DFT results

* Ba2ScTaO6 in Pmm2, -2% biaxial strain in the (010) plane: DFT-PBEsol min. optical phonon freq. at Γ (imag. as negative) 87.10 cm-1
* trigonal La5AlO9 in P3m1, trigonal: MACE-MPA-0+D3(BJ) (machine-learned potential) atomic volume 15.0 A^3/atom
* hexagonal V3SeI7 in P63mc, hexagonal, at a pressure of 2 GPa: PET-OMAD-S+D3(BJ) (machine-learned potential) atomic volume 24.4 A^3/atom
* spinel CdY2Se4, [110]–[001] shear strain: +1.5%: GLLB-SC harmonic average of the effective mass of holes over crystal directions 0.471 mₑ
* monoclinic Zr4PtZn in C2/m, monoclinic: PET-OMat-S (machine-learned potential) min. optical phonon freq. at Γ (imag. as negative) 46.19 cm-1
* tetragonal Sr2HfNbO6 in P4/mmm, tetragonal: WC atomic volume 13.5 A^3/atom
* tetragonal AlSe in I4/mcm, tetragonal: PET-OMAD-S (machine-learned potential) atomic volume 22.1 A^3/atom
* MgCdSn2O6 in R3: DFT-PBE harmonic average of the effective mass of holes over crystal directions 2.323 mₑ
* monoclinic Li2CoRhO4 in C2/m, monoclinic, -1% isotropic strain within the (100) plane: PET-OMat-S (machine-learned potential) atomic volume 8.8 A^3/atom
* chalcopyrite-type ZnGeP2: DFT-PBEsol cell length a 5.426 Å, lattice constant c 10.71 Å, mass density 4.213 g/cm3, ⟨dNN⟩ 2.336 Å; vs expt.: a = 5.463, c = 10.74 Å (chalcopyrite, 298 K), density 4.04 g/cm³ (chalcopyrite, 298 K)
* monoclinic ordered PbGe0.5Si2.5 in Cm, monoclinic: MACE-MPA-0 (machine-learned potential) K0 50 GPa
* MgZnTe2 in P-4m2, +2% biaxial strain in the (001) plane: PET-MAD-S 1.6 (machine-learned potential) strain energy 3.531 meV atom⁻¹, mean in-plane stress (negative in compression) 0.873 GPa